First-principles data

Sc2AgAl2 intermetallic (space group P4/mbm, No. 127), neutral Ag vacancy, 30 atoms per supercell
functional: PBEsol
density of states within about 0.4 eV of the Fermi level: 0.736 states/eV per atom

Mn5PtNi6 intermetallic (space group Pmmm, No. 47)
functional: r2SCAN
remark: doubtful: it relaxed to a cell whose proportions differ from the given one's by over 8%
density of states within about 0.4 eV of the Fermi level: 0.571 states/eV per atom
spin polarisation near the Fermi level: -41.93 %
largest spin moment on one atom: 3.808 μB

Sc3SbSe2 (space group C2/c, No. 15), Te substitutional on Se (site 1 of 2), substitution level 1/12
functional: HSE06
density of states within about 0.4 eV of the Fermi level: 0.423 states/eV per atom

Mg3Ir2RhSn3 intermetallic (space group P-62m, No. 189), neutral Ir vacancy, 27 atoms per supercell
functional: rev-vdW-DF2
density of states within about 0.4 eV of the Fermi level: 0.438 states/eV per atom

niobium tungsten carbide NbW2C3 (space group P-6m2, No. 187), B substitutional on C (next to 6 W), substitution level 1/12
functional: r2SCAN
density of states within about 0.4 eV of the Fermi level: 0.437 states/eV per atom

MgAgPdAl2 intermetallic (space group P-1, No. 2)
functional: PBEsol
density of states within about 0.4 eV of the Fermi level: 0.272 states/eV per atom
energy of mixing from MgAg2Al2 and MgPd2Al2 in the C2/m structure: -18.88 meV/atom

Y2Ga3Al3 (space group Pmmm)
functional: WC
density of states within about 0.4 eV of the Fermi level: 0.353 states/eV per atom

CuIn2S2Se2 (space group C2, No. 5)
functional: r2SCAN
density of states within about 0.4 eV of the Fermi level: 0.663 states/eV per atom

lithium barium platinum oxide LiBa2PtO6 (space group Fm-3m, No. 225), Pd substitutional on Pt, substitution level 1/4
functional: vdW-DF3-opt1
density of states within about 0.4 eV of the Fermi level: 0.806 states/eV per atom

titanium sulfide TiS (space group P63/mmc, No. 194), Li substitutional on Ti, substitution level 1/18
functional: r2SCAN+SOC
density of states within about 0.4 eV of the Fermi level: 0.657 states/eV per atom

barium niobium oxide Ba2Nb5O9 (space group P4/mmm, No. 123)
functional: vdW-DF-C09
density of states within about 0.4 eV of the Fermi level: 0.200 states/eV per atom

Mg2Pt9Ag intermetallic (space group P4/mmm, No. 123), Au substitutional on Mg, substitution level 1/8
functional: PBEsol
density of states within about 0.4 eV of the Fermi level: 0.777 states/eV per atom